MnHf$_4$N$_5$ (I4/m, no. 87); r²SCAN; net magnetic moment μ: 0.00 μ_B/atom
NiCu2Ga5 (R-3m); r²SCAN; net magnetic moment μ: 0.00 μ_B/atom
Dy3Ni6Si2 (Im-3m); r²SCAN (remark: 4f moments left out); net magnetic moment μ: 0.00 μ_B/atom
ScHfN2 (R-3m); GGA-PBEsol; net magnetic moment μ: 0.00 μ_B/atom